Simulation summary

| formula | case | method | remark | result |
|---|---|---|---|---|
| HfO₂(1̄11) (monoclinic, hydroxylated, 2.3 terminal OH nm⁻² + 2.3 bridging OH nm⁻²) | O atom (bonded to C and Hf; one of 2 alike) of intact adsorbed Hf(OiPr)4, coverage 0.57 per nm² | r2SCAN ΔSCF on r2SCAN+rVV10 geometries | not checked against measurements | core-level O 1s binding-energy shift (relative to O bonded to C and Hf in gaseous Hf(OiPr)4) -0.73 eV; initial-state part of the O 1s shift (relative to O bonded to C and Hf in gaseous Hf(OiPr)4) 0.26 eV; final-state (screening) part of the O 1s shift (relative to O bonded to C and Hf in gaseous Hf(OiPr)4) -0.99 eV |
| hydroxylated β-Ga₂O₃(010) surface (5.8 terminal OH nm⁻², 5.8 bridging OH nm⁻²) | reaction O-Sn(NMe2)3* + H2O → O-Sn(NMe2)2(OH)* + HNMe2 (co-reactant's ligand exchange; following O-H* + Sn(NMe2)4 → O-Sn(NMe2)3* + HNMe2; the grafted Sn is bonded to one O and one OH of the surface), 1.37 nm² cell | r2SCAN+rVV10 | not checked against measurements; the reference surface relaxed to a lower form | adsorption energy prior to reaction, negative for binding -0.85 eV; reaction energy ΔE, separated reactants → separated products -0.27 eV; reaction energy at the most stable site found, from separated reactants to separated products -0.52 eV; ΔE_rxn from the separated reactants to the adsorbed products, prior to desorption -0.17 eV |
| the aqueous cleavage of the Si-H bond of Si(OSiH3)2(SiH3)-H (a cluster model of silicon's native oxide) by NH2O⁻ | 3 further explicit waters, etchant at 1 mol/L, associative path | LC-ωPBE-D3(BJ)/SMD//B3LYP-D4 | this method missed its lab check | Gibbs free energy of the reactant complex relative to the separated reactants at 25 °C 31.6 kJ mol⁻¹; ΔG(INT) vs. separated reactants (adduct, 25 °C) -13.1 kJ mol⁻¹; relative Gibbs energy of TS2 (Si-H cleavage and H transfer, 25 °C, separated reactants = 0) 36.1 kJ mol⁻¹; Gibbs free energy change from the separated reactants to the product complex at 25 °C -88.5 kJ mol⁻¹ |
| β-Si₃N₄ | magnesium-hydrogen pair (Mg_Si–Hᵢ), net spin 1 μB at charge -2 and 0 μB at charge -3 | HISS | one charge is never the lowest (negative U); it has rearranged away from the named sites; the pair isn't bound at some charges; such values missed their lab check | Eem for electron capture at q = -2 (vertical, if radiative) 0.52 eV; vertical excitation energy from the defect level to the CBM, initial charge state -3 4.75 eV; classical (Franck-Condon) emission energy for radiative hole capture at charge -3 1.88 eV; vertical valence-band-to-defect transition energy, initial charge -2 6.10 eV |
| Si migration along the hcp Ru (101̄3)[12̄10] symmetric tilt GB | - | RPBE | the same calculation in r2SCAN missed its lab check | E(substitutional Si) − E(most stable Si state there) 0.00 eV; excess energy of the Si_Ru–V_Ru defect complex over the most favorable Si state there 1.70 eV; energy penalty for Si as an interstitial or interstitialcy relative to its most stable state there 1.32 eV |
| aqueous-phase H₃PO₄ attack cleaving the Ti–N linkage of the TiF₃-NH₂ cluster representing an oxidized titanium nitride surface | 3 further explicit waters, etchant at 1 mol/L, a path on which the metal first binds the new group | ωB97M-V/C-PCM//B3LYP-D4 | this method missed its lab check; the change with temperature is unreliable; the metal has fewer neighbors than in many solids, so may react far more easily than its film; the metal may hold too few waters; ωB97M-V's barriers on metals are below measured ones | log10 of the Eyring rate constant per bond (s⁻¹) at 80 °C and 1 M etchant 5.9; log10 of the Eyring rate constant per bond (s⁻¹) at 160 °C and 1 M etchant 7.2 |
| bare TiN(100) | C atom (in C10H24N3W; bonded to N and 3 C; one of 2 alike) of the adsorbed product of the step W(NtBu)2(NMe2)2 → W(NtBu)2(NMe2)* + NMe2*, coverage 0.86 per nm² | RPBE ΔSCF on r2SCAN+rVV10 geometries | not checked against measurements; the product may have lower forms; the hole is probably overscreened in this small cell; a charge-transfer final state, so the main line may lie higher | core-level C 1s binding-energy shift (relative to C bonded to N and 3 C in gaseous W(NtBu)2(NMe2)2, after adding the adsorbate-free surface's work function) -1.52 eV |
| the reaction CH2CCHCCH* → CH2CCHCC* + H* on Al/Cu-terminated η2-CuAl(001) (axes b < c < a) | - | RPBE//rev-vdW-DF2 | - | activation energy from the adsorbed reactant 1.05 eV; Ea,app (from the gas-phase reactant) -0.84 eV |
| polar orthorhombic (Pca21) Hf0.5Zr0.5O2 with Mg on 6.25% of the cation sites and Nb on 12.5% of the cation sites | stress-free, one quasi-random Hf13Zr13Nb4Mg2O64 cell, single domain, axis 1 the long one and 3 along the polarization as counted from fluorite | DFT (r2SCAN) | not checked against measurements | piezoelectric coefficient d33 -1.7 pm/V; piezoelectric coefficient d31 -7.5 pm/V; piezoelectric coefficient d32 -2.2 pm/V; piezoelectric coefficient d15 -5.0 pm/V; piezoelectric coefficient d24 8.5 pm/V; clamped-film piezoelectric coefficient d33,f along c -4.03 pm/V |
| adsorbed MoO(OH)Br₂ on Si-terminated Mo₅Si₃(110) | - | rev-vdW-DF2 | some starts fell apart, so it may be short-lived | longest molybdenum-oxygen bond length in the adsorbate 2.29 angstrom; O–H bond length in the adsorbate 0.98 angstrom |
| the reaction BH2OCH(CH2N(CH3)2)(CH3)* → dmap* + BH2* on Ni(111) | dmap: 1-dimethylamino-2-propoxide | harmonic transition-state theory on optB88-vdW//rev-vdW-DF2 | the same calculation in rev-vdW-DF2 missed its lab check on barriers; a lower, chelated state may have been missed | log10(k1/s⁻¹), forward step, T = 200 °C 1.9; log10(k1/s⁻¹), forward step, T = 300 °C 3.8; log10(k1/s⁻¹), forward step, T = 400 °C 5.2 |
| a-In-Zn-O (cation ratio In:Zn = 1:5) | O atom (bonded to 2 In and 2 Zn at 1.97 to 2.31 Å), defect-free, quenched sample 3 | DFT (r2SCAN) | such values missed their lab check; a learned potential made the glass | nuclear quadrupole coupling constant C_Q of ¹⁷O 3.04 MHz; EFG tensor asymmetry 0.55 |